formula; symmetry; functional; remark; result
Rb₂PdF₆; P-3m1, no. 164; BLYP; doubtful; harmonic average of the effective mass of holes over crystal directions 6.597 m_0
SnPbGe₂Si₈; P1, no. 1; LAK; -; harmonic average of the effective mass of holes over crystal directions 0.175 m_0
SrSe₃; P-42₁m, no. 113; DFT (PBEsol); doubtful; harmonic average of the effective mass of holes over crystal directions 0.917 m_0
Cs₄Au₂HCl; P2/m, no. 10; LMBJ; -; harmonic average of the effective mass of holes over crystal directions 1.287 m_0
SrCdS2O8; R-3; r2SCAN-L; doubtful; harmonic average of the effective mass of holes over crystal directions 3.219 m_0
BaCaBiBr; R-3m; DFT (r2SCAN); doubtful: two programs disagree under PBEsol; harmonic average of the effective mass of holes over crystal directions 1.521 m_0
Cs2CrF5; P4/mmm; HISS; -; "harmonic average of the effective mass of holes over crystal directions 4.655 m_0; Hill shear modulus 14.67 GPa; Hill-averaged Young's modulus 36.96 GPa; highest zone-center phonon frequency of the computed cell 581.2 cm-1; largest on-site spin moment 2.570 μ_B; VRH Poisson's ratio 0.260"
MgZn₂S₂Te; Imm2, no. 44; DFT (r2SCAN); -; harmonic average of the effective mass of holes over crystal directions 0.590 m_0